elementary step NH3* + I* → NH2* + HI* on Mo(321) by RPBE//rev-vdW-DF2 (remark: not checked against measurements) -> ΔEr (each adsorbed species calculated separately) 1.22 eV
neutral N atom interacting with a neutral Pt atom in vacuum, lowest electronic state found, head-on collision, by centre-of-mass energy by scalar-relativistic LDA (remark: not checked against measurements; lacks spin-orbit coupling, which matters here) -> distance of closest approach r0 at E = 1 eV 1.304 angstrom, distance of closest approach r0 at E = 3 eV 1.269 angstrom, distance of closest approach r0 at E = 10 eV 1.184 angstrom, distance of closest approach r0 at E = 30 eV 1.050 angstrom, distance of closest approach r0 at E = 100 eV 0.856 angstrom
O at the coincidence interface of Cu(111) with O-terminated α-Al2O3(0001), substituting for Cu 1.7 Å from the interface plane, one solute atom per 0.72 nm², matched at 13:4 surface cells, rotated by 13.9°, Al2O3 strained by -4.2% and -4.2% by r²SCAN (remark: not checked against measurements; an idealized interface, with no sites tried inside the Al2O3; the host has moments that may be an artifact; the solute relaxes over 1 Å off that site) -> segregation energy relative to an interstitial site in bulk Cu (negative = favorable segregation) -0.76 eV
amorphous Ga2O3, Ga atom (neighbours O at 1.86, 1.92, 1.95, 1.96 and 2.07 Å; nearest metal Ga at 2.87 Å; 4.39 Å from the defect) at interstitial H (charge 0; as a hydroxyl; nearest metals Ga at 2.1 Å, Ga at 2.4 Å, Ga at 2.6 Å, Ga at 2.9 Å and Ga at 3.4 Å) by LAK on r2SCAN geometries (remark: not checked against measurements; a learned potential made the glass; the isotropic part lacks core polarization; this form is never the stable one in HSE06) -> isotropic ⁶⁹Ga hyperfine interaction A_iso 22.8 MHz, ⁶⁹Ga hyperfine tensor eigenvalue closest to zero 21.1 MHz, ⁶⁹Ga hyperfine principal value (intermediate in magnitude) 22.2 MHz, largest-magnitude principal value of the ⁶⁹Ga hyperfine tensor 25.3 MHz
NH on IrAl(110) with mixed Al/Ir termination, 1.02 nm² cell by r2SCAN+rVV10//rev-vdW-DF2 (remark: not checked against measurements; the surface itself rearranges) -> adsorbate formation energy averaged over the layer, 9.8 nm⁻², with chemical potentials set by NH3(g) and H2(g) -0.10 eV, adsorbate formation energy averaged over the layer, 11.7 nm⁻², with chemical potentials set by NH3(g) and H2(g) 0.07 eV, adsorbate formation energy averaged over the layer, 12.7 nm⁻², with chemical potentials set by NH3(g) and H2(g) 0.19 eV, adsorbate formation energy averaged over the layer, 13.7 nm⁻², with chemical potentials set by NH3(g) and H2(g) 0.34 eV
gas-phase electron-impact dissociative ionization FeBr2(CO) + e⁻ → CO⁺ + FeBr2 + 2e⁻ by PBE0-D3(BJ)//ωB97X-D3(BJ) (remark: not checked against measurements) -> thermochemical onset at 0 K 14.58 eV
gas-phase dissociative ionization e⁻ + Al(CH2tBu)Cl2 → Al(CH2tBu)Cl⁺ + Cl + 2 e⁻ by ωB97M-V//ωB97X-D3(BJ) (remark: not checked against measurements) -> thermochemical onset at 0 K 11.44 eV
CH3OH* ⟶ CH3O* + H* dissociation on the mixed Ru/Si-terminated (110) facet of RuSi (CsCl type) by harmonic transition-state theory on r2SCAN+rVV10//rev-vdW-DF2 (remark: the same calculation in rev-vdW-DF2 missed its lab check on barriers) -> 200 °C forward rate constant, log10(k/s⁻¹) 5.3, 300 °C forward rate constant, log10(k/s⁻¹) 6.5, 400 °C forward rate constant, log10(k/s⁻¹) 7.5, log10(k_rev/s⁻¹) at 300 °C, per site at unit coverages 4.1, log10 of the probability of reaction per surface impingement from the gas at 300 °C -3.8